Calculated properties

With r2SCAN molecular dynamics, we obtain for the recoil ejection of TiO from the surface of O-modified TiN(100) (N → 2 O, 8.4 per nm²), initially bare (outward-normal kick to the whole TiO group incl. shared ligands, 3 Ti-O and 1 O-Ti bonds to the surface, Ti 0.61 Å below the highest atom, 0.71 nm² cell, 0 K, single trajectory at 13.89 eV recoil) a kinetic energy of the TiO centre-of-mass motion normal to the surface after 93.9 fs of 0.96 eV, a kinetic energy of the TiO centre-of-mass motion normal to the surface after 127.59 fs of 0.54 eV and a kinetic energy of the TiO centre-of-mass motion normal to the surface after 172.5 fs of 0.34 eV.